[rev-vdW-DF2] CoMgZn11 (P-1), Sn_Zn (next to 1 Co, 2 Mg and 9 Zn), sublattice concentration 1/22: N(E) within ~0.4 eV of EF = 0.337 states/eV per atom
[HSE] Ba4BiOTe (P21/m), neutral Va_Ba (14-fold site), 28 atoms per supercell: N(E) within ~0.4 eV of EF = 0.448 states/eV per atom
[r²SCAN] Co3Fe3Mn (Fmm2), Cr_Mn, with 14.3% chromium (remark: doubtful): N(E) within ~0.4 eV of EF = 0.553 states/eV per atom, spin polarisation of the electronic states near the Fermi level = -42.56 %, total spin magnetic moment of the cell = 113.7 Bohr magnetons, largest on-site spin moment = 3.289 Bohr magnetons
[HSE] Cu3In4Ni5 (P3m1), Pt_Cu (next to 5 In and 9 Ni), sublattice concentration 1/9: N(E) within ~0.4 eV of EF = 0.372 states/eV per atom
[vdW-DF-cx] CaGeRhSi2 (I4mm): N(E) within ~0.4 eV of EF = 0.374 states/eV per atom
[GGA-PBEsol] Ag2Mg3Sr2 (C2/m), Zn_Mg (next to 4 Ag and 2 Mg), sublattice concentration 1/12: N(E) within ~0.4 eV of EF = 0.540 states/eV per atom
[AM05] TiRuAl5 (P4/mmm): N(E) within ~0.4 eV of EF = 0.443 states/eV per atom
[HSE] Hf2RhV3 (R-3m), neutral Hf_V, 24 atoms per supercell: N(E) within ~0.4 eV of EF = 0.523 states/eV per atom
[GGA-PBEsol] AlMo4Nb2Ti (R-3m), Cr_Mo (14-fold site), sublattice concentration 1/16: N(E) within ~0.4 eV of EF = 0.980 states/eV per atom, spin polarisation of the electronic states near the Fermi level = -1.09 %, total spin magnetic moment of the cell = 0.853 Bohr magnetons, largest on-site spin moment = 0.948 Bohr magnetons
[GGA-PBEsol] GeHf2 (P-62m): N(E) within ~0.4 eV of EF = 0.532 states/eV per atom
[r2SCAN+SOC] Rh3Ru4 (P63/m), neutral Va_Ru (next to 5 Rh and 7 Ru), 28 atoms per supercell: N(E) within ~0.4 eV of EF = 1.024 states/eV per atom
[AM05] HfN4TiZr2 (P3m1): N(E) within ~0.4 eV of EF = 0.295 states/eV per atom
[r²SCAN] O5Ti4 (I4/m), substitutional vanadium on the titanium site, sublattice concentration 1/16: N(E) within ~0.4 eV of EF = 0.414 states/eV per atom, spin polarisation of the electronic states near the Fermi level = 9.82 %, largest on-site spin moment = 1.979 Bohr magnetons
[GGA-PBEsol] Y2Ir6AlB3 (P-6m2): N(E) within ~0.4 eV of EF = 0.393 states/eV per atom, highest Γ-point phonon frequency of the simulation cell = 674.6 cm⁻¹, formation energy referenced to the P6/mmm phases of YIr3B2 and YIr3Al2 = 56.13 meV per atom
[LAK] D03 Mn3Si: N(E) within ~0.4 eV of EF = 0.639 states/eV per atom, spin polarisation of the electronic states near the Fermi level = 36.23 %, largest on-site spin moment = 3.072 Bohr magnetons [lab value: ordered moment = 0.19 μB (DO3, for Mn, A,C site)]
[LDA] Ge4Ir (P3121): N(E) within ~0.4 eV of EF = 0.248 states/eV per atom
[HSE] AgAu2Cu2Pd2 (C2/m): N(E) within ~0.4 eV of EF = 0.229 states/eV per atom
[r2SCAN+SOC] Ge3Ti5 (P63/mcm): N(E) within ~0.4 eV of EF = 0.672 states/eV per atom
[r2SCAN+rVV10] TiNi2Si3 (I4/mmm), Cu substituting for Ni (5-fold site), 1 in 16: N(E) within ~0.4 eV of EF = 0.430 states/eV per atom
[WC] Al5RuSc (P4/mmm): N(E) within ~0.4 eV of EF = 0.379 states/eV per atom
[AM05] Al7Au (Fm-3m) (remark: doubtful): N(E) within ~0.4 eV of EF = 0.371 states/eV per atom
[optB88-vdW] HfMoN2 (P-6m2): N(E) within ~0.4 eV of EF = 0.445 states/eV per atom
[r²SCAN] CNNbZr (Pmm2), Se_N (next to 4 Nb and 2 Zr), sublattice concentration 1/8: N(E) within ~0.4 eV of EF = 0.268 states/eV per atom
[GGA-PBEsol] TiNb2Co4Ag (C2/m): N(E) within ~0.4 eV of EF = 0.863 states/eV per atom, spin polarisation of the electronic states near the Fermi level = 11.76 %, largest on-site spin moment = 0.919 Bohr magnetons, formation energy referenced to the R-3m phases of Ti3Co4Ag and Nb3Co4Ag = -11.85 meV per atom
[BLYP] Ge2PtTi2 (P4/mbm): N(E) within ~0.4 eV of EF = 0.743 states/eV per atom
[HISS] Pt: N(E) within ~0.4 eV of EF = 1.171 states/eV per atom
[r2SCAN+SOC] Nb12InSb3 (Pmmm), neutral C interstitial, 32-atom cell (remark: doubtful: the average over energy may be far from the value at the Fermi level itself, and can even change the other way): N(E) within ~0.4 eV of EF = 0.656 states/eV per atom
[HSE12s] gersdorffite-Pca21 (AsNiS): N(E) within ~0.4 eV of EF = 0.428 states/eV per atom
[HLE17] CrHf5N6 (P2/m), neutral Va_Hf (site 1 of 3), 24 atoms per supercell: N(E) within ~0.4 eV of EF = 0.355 states/eV per atom, spin polarisation of the electronic states near the Fermi level = 39.53 %, total spin magnetic moment of the cell = 6.598 Bohr magnetons, largest on-site spin moment = 3.388 Bohr magnetons
[GGA-PBEsol] LaAu3Ge (P1), Sb substituting for Ge, 1 in 7: N(E) within ~0.4 eV of EF = 0.452 states/eV per atom
[HSEsol] Co2Ni5Pt5 (C2/m) (remark: doubtful: the cells may be in different spin or electronic states, so their differences needn't come from the stated change): N(E) within ~0.4 eV of EF = 0.383 states/eV per atom, spin polarisation of the electronic states near the Fermi level = -37.87 %
[LDA] Y2Ni3Cu (P63/mmc), neutral Cu-on-Y antisite, 36-atom cell: N(E) within ~0.4 eV of EF = 0.614 states/eV per atom